{"compound": "Mn-doped Σ13 (431)[1̄11] symmetric tilt grain boundary of bcc Mo", "system": "0.99 solute atoms per nm²", "method": "RPBE", "remark": "the same calculation in r2SCAN missed its lab check", "segregation energy from its most stable site in bulk Mo (negative if bound) (most stable site) [eV]": -0.51}